Ni$_{2}$Co$_{3}$ (R-3m) by MEAM (force field) → volume 11.0 Å³/atom
Al$_{6}$Ni$_{3}$PtCo$_{2}$ (P2/m) by GGA-PBEsol → volume 12.1 Å³/atom